Simulation summary

At the DFT-PBEsol level, tetragonal Pt2NiGa in I4/mmm shows an elastic constant C13 of 198.4 GPa, an elastic constant C33 of 282.6 GPa, an elastic constant C44 of 95.06 GPa, a largest spin moment on one atom of 0.306 μB, a Poisson's ratio (Hill average) of 0.355 and a longitudinal speed of sound in a polycrystal of 4.562 km/s.

At the PET-OMat-S (machine-learned potential) level, monoclinic BaSrEuBi2 in P2/m (SL with (m, n) = (1, 1)) shows a bulk modulus of 25 GPa.

At the DFT-HSE06 level, InSn in P4/nmm (2 + 2 superlattice) shows a density of states within about 0.4 eV of the Fermi level of 0.418 states/eV per atom.

At the revPBE0 level, AgCuCdSnSe2S2 in C2 (1 + 1 superlattice) shows a median energy of the optical transitions of 5.735 eV.

According to BLYP, AgAuCu4 in Amm2 (1 + 1 superlattice) has a density of states within about 0.4 eV of the Fermi level of 0.269 states/eV per atom.

According to DFT-HSE06, monoclinic V2CoIrNi2Si6 in Pm (SL with (m, n) = (1, 1)) has a calculated band gap of 0.5 eV.

At the SevenNet-l3i5 (machine-learned potential) level, monoclinic La2NiPtGe4 in C2/m (SL with (m, n) = (2, 2)) shows a shear modulus (Hill average) of 27.02 GPa, a Young's modulus (Hill average) of 73.42 GPa, a Poisson's ratio (Hill average) of 0.359, a longitudinal speed of sound in a polycrystal of 3.851 km/s, a transverse speed of sound in a polycrystal of 1.808 km/s and an elastic Debye temperature of 220.8 K.

At the r²SCAN-L level, Mg4CoCu3 in P4/mmm shows a density of states within about 0.4 eV of the Fermi level of 0.362 states/eV per atom, a spin polarisation near the Fermi level of -7.74 % and a largest spin moment on one atom of 1.314 μB.